Simulation summary

r2SCAN meta-GGA predicts that Ge substituting for Ga together with added H near the amorphous SiO2/amorphous InGaZnO4 interface (structural model 2) (4.1 Å into the amorphous InGaZnO4 from interface 1) (remark: one site in one model; shallow levels aren't counted) has a stable charge state across the a-InGaZnO4 band gap of 2 e. RPBE//rev-vdW-DF2 predicts that the reaction CH3* → CH2* + H* on Rh(111) (remark: not checked against measurements) has a ΔE of reaction with adsorbates at infinite separation of -0.14 eV.